Calculated properties

compound  symmetry  case  method  remark  result
ZnSb2F8  C2/m, monoclinic  -  r²SCAN+rVV10  -  volume 14.1 Å³/atom
Sc2GeTe  R-3m  -  r²SCAN  -  free path beyond which half of the heat is carried at 300 K by the Boltzmann equation in r2SCAN 35.2 nm; share of the heat-carrying phonons' scattering that is by four-phonon collisions at 300 K by the Boltzmann equation in r2SCAN 5.7 %
Y-Ag compound Y3Ag  Pnma, orthorhombic  -  r²SCAN  -  energy of formation -0.13 eV/atom
neodymium rhodium antimonide Nd3Rh7Sb4  C2/m, monoclinic  -  r²SCAN, with independent particles  -  film's extinction coefficient k at 365 nm 2.33; film's refractive index n at 365 nm 2.36
lanthanum zirconium silicide La2Zr3Si4  P21/c, monoclinic  -  r²SCAN  -  volume 21.8 Å³/atom
copper cadmium oxide Cu2CdO4  I41/amd, tetragonal  (001) surface  r²SCAN+U  may be polar  surface energy 0.97 J/m2
Sb3TeSe2  P-3m1  -  r²SCAN+D4  -  density 6.06 g/cm³; energy above competing phases 13 meV/atom; states at Fermi level 0.02 per eV per atom
NaAg8Al4  I4/mmm  (100) surface  r²SCAN  -  surface energy 0.99 J/m2
Sr-Ag-In compound Sr2AgIn3  Cm, monoclinic  -  r²SCAN  -  bulk modulus 42 GPa
copper zinc indium sulfide Cu2ZnIn2S5  Cm, monoclinic  -  r²SCAN  -  electronic permittivity 8.13; lowest optical vibration at Γ 51 cm⁻¹; highest vibration at Γ, with the longitudinal shift 351 cm⁻¹; mean frequency of the polar vibrations 192 cm⁻¹
Fe-Ir compound Fe13Ir3  Pm-3m, cubic  -  phonons alone in PBEsol, with the spins held in order, at 300 K  -  phonon-limited resistivity at 300 K 15.91 μΩ cm; phonon-limited mean free path of electrons at 300 K 7.3 nm
CuGa3P2Se2  P-4m2  -  r²SCAN  -  theoretical least direct gap 0.82 eV
zircon terbium vanadate  -  (310) surface  r²SCAN  -  surface energy 0.82 J/m2
Ca4Co3C5  P-1  -  r²SCAN  -  bulk modulus 82 GPa
SiS  Pnma  -  r²SCAN+D4  -  exfoliation energy 31.8 meV/Å²
Ho-Pd-Ga compound Ho3Pd3Ga8  Immm, orthorhombic  (100) surface  r²SCAN  -  surface energy 1.38 J/m2
YO  R-3m  (01-12) surface  r²SCAN  -  work function 2.71 eV
barium antimonate (BaSb2O6)  P-31m, trigonal  -  HSE06  -  energy of formation -1.93 eV/atom
rubidium indium bromide RbInBr4  Pnna, orthorhombic  -  r²SCAN  -  mean electron mass 0.58 m_e
Cs2Ag2HfS4  C222  -  PBEsol, with HSE06's band energies  -  momentum relaxation time of holes 4 fs; hole mobility from full matrix elements, along the best axis 12 cm²/(V s); size of the Seebeck coefficient with 10¹⁸ holes per cm³, by that model 570 μV/K; holes' density-of-states mass on HSE06's bands 2.30 mₑ; weighted electron mobility, the mobility times the density-of-states mass to the power 3/2 22 cm²/(V s); weighted hole mobility, the mobility times the density-of-states mass to the power 3/2 28 cm²/(V s)
sodium platinum germanide Na3Pt4Ge4  I-43m, cubic  -  r²SCAN  -  volume 20.2 Å³/atom
barium copper sulfide Ba2CuS3  Immm, orthorhombic  -  phonons alone in r²SCAN, at 300 K  -  mean free path of electrons at 300 K in r2SCAN, with any correction for spin-orbit coupling 11.0 nm; phonon-limited resistivity at 300 K 59.96 μΩ cm
Sr4BiAsO  I4mm, tetragonal  -  r²SCAN  -  volume 29.9 Å³/atom
K5(CN2)3  Im-3m, cubic  -  r²SCAN, from the optical spectrum  -  plasma energy of the free electrons 0.90 eV